| Compound | Symmetry | System | Method | Result |
|---|---|---|---|---|
| monoclinic Sr4Sn2Bi5 | P2/m, monoclinic | - | DFT (r2SCAN) | atomic volume 35.0 Å³/atom |
| YScIr | P-62m | (10-10) surface, 18.3 Å film | DFT (r2SCAN) | workfunction 2.92 eV |